Computed values

We ran r²SCAN on TiRh4Zn2Ga [P4/mmm, tetragonal] and found that its volume is 13.6 Å³ per atom.

When Si substituting for Sn (site 2 of 2) in BeCdSn2As4 [I-4] (1 in 8) is calculated with LDA (remark: doubtful: it includes the strain energy of another functional's geometry), the substitution energy is -0.08 eV.

When the (110) facet of Rb2CdZn2O4 [C2/m, monoclinic] (9.8 Å film) is calculated with GAM (remark: doubtful: the cells may differ in a second way, such as a distortion that only some of them made, so their differences needn't come from the stated change), the calculated band gap is 1.73 eV.

When a Cu atom occupying a Ni lattice site (next to 4 Mn and 8 Ni) in Mn2Fe2Ni3 [I4mm, tetragonal] (6.67% Cu) is calculated with PBEsol (remark: doubtful), the density of states within about 0.4 eV of the Fermi level is 1.181 states/eV per atom, the spin polarisation near the Fermi level is 6.85 %, the net spin moment of the cell is 24.01 μB and the largest spin moment on one atom is 2.472 μB.

We ran BEEF-vdW on the (001) facet of Co2Ni [I4_1/amd, tetragonal] (20.7 Å film) (remark: doubtful: it includes the strain energy of another functional's geometry) and found that its surface energy is 2.36 J/m².

When BaSr2O [Fd-3m, cubic] is calculated with MS-PBEl, the calculated gap between filled and empty levels is 0.000 eV.

When InSb2S4F [C2/m, monoclinic] is calculated with rev-vdW-DF2, the hole mass (harmonic mean over directions) is 1.104 m_e.

When a Cd atom occupying a Tl lattice site in Tl2ZrBr6 [R-3, rhombohedral] (1 in 8) is calculated with r²SCAN+rVV10, the net spin moment of the cell is 1 μB and the largest spin moment on one atom is 0.372 μB.

When BeZn4S5 [I-4m2, tetragonal] is calculated with r²SCAN, the hole mass (harmonic mean over directions) is 0.445 m_e.

When the (010) facet of WTi2VC4 [C2/m, monoclinic] (7.5 Å film) is calculated with HSEsol, the work function is 4.13 eV.

We ran r²SCAN on a Nb atom occupying a Ti lattice site (next to 4 Bi and 8 Ti) in Ti7Bi [I4/mmm, tetragonal] (1 in 28) and found that its density of states within about 0.4 eV of the Fermi level is 1.214 states/eV per atom.

When the (11-20) surface of CaLa2P [R-3m] (4.0 Å film) is calculated with r²SCAN+SOC, the density of states within about 0.2 eV of the Fermi level is 1.436 states/eV per atom.